Simulation summary

Crystal & Space group & Case & Functional & Computed smallest direct gap [eV] \\
\hline
Cu3TaTe3Se & R3m, no. 160 & +2.4% equibiaxial strain in (10-10) & r²SCAN0 & 3.205 \\